formula & symmetry & method & remark & result \\
\hline
cubic Al2NiPt & No. 225 & SevenNet-0 (machine-learned potential) & - & elastic constant C11 148.2 GPa; elastic constant C12 153.7 GPa; elastic constant C44 20.27 GPa \\
VNb & Fd-3m & MACE-MPA-0 (machine-learned potential) & - & elastic constant C11 238.4 GPa; elastic constant C12 103.2 GPa; elastic constant C44 -15.77 GPa \\
ScAgSSe & R-3m & MACE-MPA-0 (machine-learned potential) & - & elastic constant C11 74.98 GPa; elastic constant C12 70.15 GPa; elastic constant C13 57.22 GPa; elastic constant C33 89.23 GPa; elastic constant C44 30.64 GPa \\
tetragonal NaK2PO4 & No. 82 & PBEsol & doubtful: the cell is unstable against strain in DFT & elastic constant C11 98.71 GPa; elastic constant C12 14.03 GPa; elastic constant C13 36.35 GPa; elastic constant C33 46.65 GPa; elastic constant C44 -75.93 GPa \\
tetragonal GaTi4Ge & No. 123 & MACE-MPA-0 (machine-learned potential) & - & elastic constant C11 136.6 GPa; elastic constant C12 153.0 GPa; elastic constant C13 115.3 GPa; elastic constant C33 188.9 GPa; elastic constant C44 94.35 GPa \\
cubic Ga7Au & No. 225 & PET-OMat-S (machine-learned potential) & - & elastic constant C11 48.81 GPa; elastic constant C12 59.09 GPa; elastic constant C44 2.93 GPa \\
rhombohedral GaOsSr2 & No. 160 & SevenNet-l3i5 (machine-learned potential) & - & elastic constant C11 61.64 GPa; elastic constant C12 60.21 GPa; elastic constant C13 0.32 GPa; elastic constant C33 1.43 GPa; elastic constant C44 0.06 GPa \\
tetragonal MgK2SiTe4 & No. 82 & WC & doubtful: the cell is unstable against strain in DFT & elastic constant C11 46.94 GPa; elastic constant C12 16.84 GPa; elastic constant C13 14.33 GPa; elastic constant C33 17.74 GPa; elastic constant C44 8.53 GPa \\
hexagonal CoGe2Al6 & No. 189 & SevenNet-0 (machine-learned potential) & - & elastic constant C11 100.2 GPa; elastic constant C12 80.16 GPa; elastic constant C13 52.16 GPa; elastic constant C33 83.51 GPa; elastic constant C44 -13.89 GPa \\
Ge3H12GaN & R3m & vdW-DF2 & - & elastic constant C11 10.97 GPa; elastic constant C12 7.33 GPa; elastic constant C13 4.91 GPa; elastic constant C33 15.53 GPa; elastic constant C44 3.86 GPa \\
tetragonal Pb3RhLa & No. 107 & PET-OMAD-S (machine-learned potential) & - & elastic constant C11 87.56 GPa; elastic constant C12 49.18 GPa; elastic constant C13 54.01 GPa; elastic constant C33 81.22 GPa; elastic constant C44 -17.12 GPa \\
tetragonal AgBSe2 & No. 122 & PET-OMAD-S (machine-learned potential) & doubtful: the cell is unstable against strain in DFT & elastic constant C11 119.4 GPa; elastic constant C12 75.53 GPa; elastic constant C13 67.38 GPa; elastic constant C33 88.22 GPa; elastic constant C44 -105.7 GPa \\
cubic IrCsRb2O6 & No. 225 & PBEsol & doubtful: the cell is unstable against strain in DFT & elastic constant C11 87.09 GPa; elastic constant C12 9.41 GPa; elastic constant C44 -18.40 GPa \\
tetragonal ZnNbTa & No. 129 & PBEsol & doubtful: the cell is unstable against strain in DFT & elastic constant C11 171.5 GPa; elastic constant C12 165.4 GPa; elastic constant C13 123.5 GPa; elastic constant C33 239.2 GPa; elastic constant C44 -19.04 GPa \\
ZnPbSSe & P-6m2 & LDA & - & elastic constant C11 85.38 GPa; elastic constant C12 68.60 GPa; elastic constant C13 56.64 GPa; elastic constant C33 150.6 GPa; elastic constant C44 -157.3 GPa \\
trigonal Bi2Be2LiNa & No. 164 & PET-OMat-S (machine-learned potential) & doubtful: the cell is unstable against strain in DFT & elastic constant C11 80.88 GPa; elastic constant C12 28.63 GPa; elastic constant C13 14.34 GPa; elastic constant C33 36.06 GPa; elastic constant C44 -3.37 GPa \\